Simulation summary

CuGeAsTe (#160) | r²SCAN | TCR at 300 K 0.36 % per K | 77 K resistivity 9.0 μΩ cm | ρ_wire (8 nm, 300 K, best of three axes) 85 μΩ cm | current-weighted average electron MFP ⟨ℓ⟩ at 300 K 8.4 nm | Drude scattering time τ at 300 K 15 fs | electron thermal conductivity ke at 300 K (WF law) 15 W/mK
Zr3CN2 (#164) | r²SCAN | TCR at 300 K 0.45 % per K | 77 K resistivity 1.2 μΩ cm | ρ_wire (8 nm, 300 K, best of three axes) 27 μΩ cm | current-weighted average electron MFP ⟨ℓ⟩ at 300 K 6.0 nm | Drude scattering time τ at 300 K 6.1 fs | electron thermal conductivity ke at 300 K (WF law) 47 W/mK
TbCd3 (P63/mmc) | r²SCAN | TCR at 300 K 0.34 % per K | 77 K resistivity 6.2 μΩ cm | ρ_wire (8 nm, 300 K, best of three axes) 42 μΩ cm | current-weighted average electron MFP ⟨ℓ⟩ at 300 K 6.3 nm | Drude scattering time τ at 300 K 9.2 fs | electron thermal conductivity ke at 300 K (WF law) 26 W/mK
CaAg8Zn4 (I4/mmm) | r²SCAN | TCR at 300 K 0.35 % per K | 77 K resistivity 1.6 μΩ cm | ρ_wire (8 nm, 300 K, best of three axes) 17 μΩ cm | current-weighted average electron MFP ⟨ℓ⟩ at 300 K 14 nm | Drude scattering time τ at 300 K 13 fs | electron thermal conductivity ke at 300 K (WF law) 88 W/mK
TbRu3B2 (P6/mmm) | r²SCAN | TCR at 300 K 0.37 % per K | 77 K resistivity 6.3 μΩ cm | ρ_wire (8 nm, 300 K, best of three axes) 31 μΩ cm | current-weighted average electron MFP ⟨ℓ⟩ at 300 K 3.3 nm | Drude scattering time τ at 300 K 6.3 fs | electron thermal conductivity ke at 300 K (WF law) 20 W/mK
LaAl2Ge2 (#164) | r²SCAN | TCR at 300 K 0.36 % per K | 77 K resistivity 4.1 μΩ cm | ρ_wire (8 nm, 300 K, best of three axes) 29 μΩ cm | current-weighted average electron MFP ⟨ℓ⟩ at 300 K 7.7 nm | Drude scattering time τ at 300 K 10 fs | electron thermal conductivity ke at 300 K (WF law) 30 W/mK
MgAgAu2 (#139) | r²SCAN | TCR at 300 K 0.34 % per K | 77 K resistivity 0.92 μΩ cm | ρ_wire (8 nm, 300 K, best of three axes) 15 μΩ cm | current-weighted average electron MFP ⟨ℓ⟩ at 300 K 21 nm | Drude scattering time τ at 300 K 15 fs | electron thermal conductivity ke at 300 K (WF law) 170 W/mK
Sc2Rh5ZnB2 (P4/mbm) | r²SCAN | TCR at 300 K 0.39 % per K | 77 K resistivity 5.1 μΩ cm | ρ_wire (8 nm, 300 K, best of three axes) 36 μΩ cm | current-weighted average electron MFP ⟨ℓ⟩ at 300 K 6.5 nm | Drude scattering time τ at 300 K 14 fs | electron thermal conductivity ke at 300 K (WF law) 20 W/mK
TiP-type HfP (P63/mmc) | PBEsol+SOC | TCR at 300 K 0.38 % per K | 77 K resistivity 4.1 μΩ cm | ρ_wire (8 nm, 300 K, best of three axes) 48 μΩ cm | current-weighted average electron MFP ⟨ℓ⟩ at 300 K 12 nm | Drude scattering time τ at 300 K 21 fs | electron thermal conductivity ke at 300 K (WF law) 27 W/mK
TaRh2Zn (#139) | r²SCAN | TCR at 300 K 0.35 % per K | 77 K resistivity 2.4 μΩ cm | ρ_wire (8 nm, 300 K, best of three axes) 7.9 μΩ cm | current-weighted average electron MFP ⟨ℓ⟩ at 300 K 12 nm | Drude scattering time τ at 300 K 15 fs | electron thermal conductivity ke at 300 K (WF law) 55 W/mK
CaMg2Zn9 (#166) | r²SCAN | TCR at 300 K 0.36 % per K | 77 K resistivity 2.5 μΩ cm | ρ_wire (8 nm, 300 K, best of three axes) 31 μΩ cm | current-weighted average electron MFP ⟨ℓ⟩ at 300 K 11 nm | Drude scattering time τ at 300 K 12 fs | electron thermal conductivity ke at 300 K (WF law) 49 W/mK
MgTa3Ru4 (I4/mmm) | r²SCAN | TCR at 300 K 0.36 % per K | 77 K resistivity 7.2 μΩ cm | ρ_wire (8 nm, 300 K, best of three axes) 56 μΩ cm | current-weighted average electron MFP ⟨ℓ⟩ at 300 K 5.8 nm | Drude scattering time τ at 300 K 8.8 fs | electron thermal conductivity ke at 300 K (WF law) 15 W/mK